compound	space group	theory	remark	ΔE_mix vs. R-3c Ca3N2 and R-3c Mg3N2 [meV atom⁻¹]
Mg3Ca3N4	C2, monoclinic	LDA	doubtful: it includes the strain energy of another functional's geometry	68.62